Simulation summary

Crystal; Symmetry; Case; Method; Remark; Result
diamond cubic Si; Fd-3m; Sn on Si's site next to a vacancy of Si, net spin 1 μB at charge -1 and 0 μB at charge -2; HSE06 hybrid DFT; "it has rearranged away from the named sites; such values missed their lab check"; "emission FWHM at 0 K for electron capture in charge state -1 0.09 eV; PL band width W(0 K) for hole capture by the -2 state 0.08 eV"
monoclinic HfO2; P21/c, monoclinic; substitutional rhodium impurity at the hafnium site, μ_tot(q = 0) = 1 μB, μ_tot(q = -1) = 0 μB; HSE06 hybrid DFT; such values missed their lab check; emission FWHM at 0 K for electron capture in charge state 0 0.52 eV
beta-Si3N4; -; substitutional osmium impurity at the silicon site, μ_tot(q = -4) = 2 μB, μ_tot(q = -5) = 1 μB, q = -4 in a metastable atomic configuration; DD-r²SCAN; "one charge is never the lowest (negative U); an unsure charge correction; such values missed their lab check"; "emission FWHM at 0 K for electron capture in charge state -4 0.53 eV; PL band width W(0 K) for hole capture by the -5 state 0.51 eV"
GaN; -; substitutional sodium impurity at the gallium site, μ_tot(q = 0) = 2 μB, μ_tot(q = -1) = 1 μB; HISS; such values missed their lab check; "emission FWHM at 0 K for electron capture in charge state 0 0.44 eV; PL band width W(0 K) for hole capture by the -1 state 0.41 eV"
4H-SiC; -; silicon divacancy, hexagonal–hexagonal Si site pair, spin magnetic moment 6 μB at charge -2 and 5 μB at charge -3, in a higher-lying local minimum at charge -2; HSE06 hybrid DFT; "the same atoms are lower as another defect; the spin is unsure; the pair isn't bound at some charges; such values missed their lab check"; "emission FWHM at 0 K for electron capture in charge state -2 0.32 eV; PL band width W(0 K) for hole capture by the -3 state 0.32 eV"